Calculated properties

Compound  System  Method  Result
(Zn, Ge)-codoped w-GaN with Zn on 12.5% and Ge on 12.5% of cation sites  fully relaxed, single Ga36Zn6Ge6N48 SQS  r²SCAN+rVV10  mean Born effective charge of gallium at right angles to the c axis 2.66 e; average Born effective charge of Ga along the c axis 2.79 e; mean Born effective charge of germanium at right angles to the c axis 3.11 e; average Born effective charge of Ge along the c axis 3.24 e; mean Born effective charge of zinc at right angles to the c axis 1.90 e; average Born effective charge of Zn along the c axis 2.04 e
(Li, Zr)-codoped w-GaN with Li on 8.33% and Zr on 16.7% of cation sites  fully relaxed, single Ga36Zr8Li4N48 SQS  r²SCAN+rVV10  mean Born effective charge of gallium at right angles to the c axis 2.71 e; average Born effective charge of Ga along the c axis 2.82 e; mean Born effective charge of zirconium at right angles to the c axis 3.91 e; average Born effective charge of Zr along the c axis 4.32 e; mean Born effective charge of lithium at right angles to the c axis 0.94 e; average Born effective charge of Li along the c axis 1.05 e